crystal & symmetry & system & functional & remark & result \\
\hline
wurtzite cadmium selenide & #186 & Gd substitutional on Cd, μ_Gd − μ_Gd(elemental) = 0 eV, μ_Cd − μ_Cd(elemental) = 0 eV & r²SCAN+rVV10 with HSE06 band edges + a hydrogenic model with r²SCAN's band mass & the guest's 4f shell is frozen; not checked against measurements & defect formation energy at the valence band maximum (q = 0) -2.18 eV \\
rutile stannic oxide & - & W at an interstitial site, at the chemical-potential limit giving the lowest formation energy, Δμ(W) = -0.93 eV (elemental reference) & r²SCAN with HSE06 band edges & a lower state may be missing; an unsure finite-size correction; the guest may have taken a host atom's site; not checked against measurements & defect formation energy at the valence band maximum (q = +6) -7.10 eV \\
ordered Ge₀.₂₅Si₀.₇₅ & #115 & Rh substitutional on Si, ordered alloy, Wyckoff 1c, NN: 4 Si, d_avg = 2.36 Å, growth limit of lowest defect formation energy, Δμ(Rh) = -1.72 eV, Δμ(Si) = 0 eV vs. elements & r²SCAN with HSE06 band edges & not checked against measurements & defect formation energy at the valence band maximum (q = +1) 1.68 eV; defect formation energy at the valence band maximum (q = 0) 2.18 eV; defect formation energy at the valence band maximum (q = -1) 2.96 eV; defect formation energy at the valence band maximum (q = -2) 4.52 eV; formation energy for E_F in the middle of the band gap 2.14 eV \\
Al₇BN₈ & #8 & Na at an interstitial site, alloy with ordered site occupancies, growth conditions best suited to forming the defect, μ_Na − μ_Na(elemental) = 0 eV & r²SCAN with HSE06 band edges & a lower state may be missing; not checked against measurements & defect formation energy at the valence band maximum (q = +1) 0.30 eV; defect formation energy at the valence band maximum (q = 0) 4.54 eV; formation energy for E_F in the middle of the band gap 2.85 eV \\
monoclinic hafnium dioxide & - & Ar at an interstitial site, at the chemical-potential limit giving the lowest formation energy, Δμ(Ar) = 0 eV (elemental reference) & r²SCAN with HSE06 band edges & a lower state may be missing; not checked against measurements & defect formation energy at the valence band maximum (q = +2) 3.78 eV; defect formation energy at the valence band maximum (q = +1) 5.50 eV; defect formation energy at the valence band maximum (q = 0) 6.80 eV; defect formation energy at the valence band maximum (q = -1) 12.09 eV; formation energy for E_F in the middle of the band gap 6.80 eV \\
2H-MoS2 & P63/mmc & interstitial Ag, in the growth that favours it most, with chemical potentials relative to the elements of 0 eV for Ag & r²SCAN+rVV10 with HSE06 band edges & a lower state may be missing; not checked against measurements & defect formation energy at the valence band maximum (q = +1) 1.04 eV; formation energy for E_F in the middle of the band gap 1.78 eV \\
LiNbO3-type lithium tantalate & - & S substitutional on O, dopant-favourable growth limit, (Δμ_S, Δμ_O) = (0, -2.83) eV with respect to the elements & r²SCAN with HSE06 band edges & not checked against measurements & defect formation energy at the valence band maximum (q = +4) -7.78 eV; defect formation energy at the valence band maximum (q = +3) -4.90 eV; defect formation energy at the valence band maximum (q = +2) -3.36 eV; defect formation energy at the valence band maximum (q = +1) -0.48 eV; defect formation energy at the valence band maximum (q = 0) 1.82 eV; formation energy for E_F in the middle of the band gap 1.82 eV \\
arsenic(III) selenide & #12 & Cu at an interstitial site, at the chemical-potential limit giving the lowest formation energy, Δμ(Cu) = -0.25 eV (elemental reference) & r²SCAN+rVV10 with HSE06 band edges & a lower state may be missing; not checked against measurements & defect formation energy at the valence band maximum (q = +3) 0.39 eV; defect formation energy at the valence band maximum (q = +1) 0.09 eV; defect formation energy at the valence band maximum (q = 0) 1.09 eV; defect formation energy at the valence band maximum (q = -1) 1.65 eV; formation energy for E_F in the middle of the band gap 0.62 eV \\
monoclinic gallia & - & As substitutional on O, 4i site, CN = 3 (Ga), d_avg = 1.87 Å, optimal growth limit for incorporation, with μ_As − μ_As(elemental) = 0 eV and μ_O − μ_O(elemental) = -2.88 eV & r²SCAN with HSE06 band edges & not checked against measurements & defect formation energy at the valence band maximum (q = +2) -0.44 eV; defect formation energy at the valence band maximum (q = +1) 0.96 eV; defect formation energy at the valence band maximum (q = -1) 8.15 eV; formation energy for E_F in the middle of the band gap 3.06 eV \\
In3AlAs4 & P-43m & Cu on In's site, an ordered alloy, in the growth that favours it most, with chemical potentials relative to the elements of 0 eV for Cu and -0.72 eV for In & r²SCAN+rVV10 with HSE06 band edges & not checked against measurements & defect formation energy at the valence band maximum (q = -1) 1.87 eV; defect formation energy at the valence band maximum (q = -2) 2.59 eV; formation energy for E_F in the middle of the band gap 1.35 eV \\
hexagonal cadmium(II) sulfide & - & Sb substitutional on Cd, dopant-favourable growth limit, (Δμ_Sb, Δμ_Cd) = (0, -1.04) eV with respect to the elements & r²SCAN+rVV10 with HSE06 band edges & not checked against measurements & defect formation energy at the valence band maximum (q = +2) -0.63 eV; defect formation energy at the valence band maximum (q = +1) -0.23 eV; formation energy for E_F in the middle of the band gap 0.88 eV \\
zinc-blende ZnSe & #216 & Hf substitutional on Zn, dopant-favourable growth limit, (Δμ_Hf, Δμ_Zn) = (-1.25, 0) eV with respect to the elements & r²SCAN with HSE06 band edges + a polaron self-interaction correction & not checked against measurements & defect formation energy at the valence band maximum (q = +1) 0.54 eV \\
zinc-blende indium(III) phosphide & #216 & Pt substitutional on In, dopant-favourable growth limit, (Δμ_Pt, Δμ_In) = (-1.37, -0.2) eV with respect to the elements & r²SCAN+rVV10 with HSE06 band edges & the defect may not keep this charge in a larger cell; not checked against measurements & defect formation energy at the valence band maximum (q = -3) 7.21 eV \\
corundum (aluminium oxide) & - & Zn at an interstitial site, at the chemical-potential limit giving the lowest formation energy, Δμ(Zn) = 0 eV (elemental reference) & r²SCAN with HSE06 band edges & a lower state may be missing; not checked against measurements & defect formation energy at the valence band maximum (q = +2) -2.84 eV; defect formation energy at the valence band maximum (q = +1) 3.95 eV; defect formation energy at the valence band maximum (q = 0) 10.52 eV; defect formation energy at the valence band maximum (q = -1) 18.27 eV; defect formation energy at the valence band maximum (q = -2) 25.88 eV; defect formation energy at the valence band maximum (q = -3) 34.71 eV \\
anatase titania & #141 & Ce substitutional on Ti, dopant-favourable growth limit, (Δμ_Ce, Δμ_Ti) = (-8.97, -7.8) eV with respect to the elements & r²SCAN with HSE06 band edges & not checked against measurements & defect formation energy at the valence band maximum (q = +3) -0.33 eV; defect formation energy at the valence band maximum (q = +2) 0.33 eV; defect formation energy at the valence band maximum (q = +1) 1.24 eV; defect formation energy at the valence band maximum (q = 0) 1.98 eV; formation energy for E_F in the middle of the band gap 1.98 eV \\
rutile germanium oxide & #136 & Ru at an interstitial site, at the chemical-potential limit giving the lowest formation energy, Δμ(Ru) = 0 eV (elemental reference) & r²SCAN with HSE06 band edges & a lower state may be missing; an unsure finite-size correction; not checked against measurements & defect formation energy at the valence band maximum (q = +4) -1.43 eV; defect formation energy at the valence band maximum (q = +3) -0.70 eV \\